{"compound": "Cu4P4As7N", "space_group": "#1", "method": "HSE06", "remark": "doubtful: it includes the strain energy of another functional's geometry", "mixing energy relative to CuPN2 and CuPAs2 in the I-42d structure [meV atom⁻¹]": 104.8}